Within PBEsol+DMFT, layered perovskite Sr2RuO4 (I4/mmm) (15 GPa) is found to have a largest lasting moment of a d shell in the paramagnet of 0.630 μB, a largest instantaneous moment of a d shell of 1.659 μB and a mass enhancement of the quasiparticles of 1.668.

Within optB88-vdW, Pb4SSe2Te (I-42m) (remark: doubtful: it includes the strain energy of another functional's geometry) is found to have an energy of formation of -0.32 eV per atom.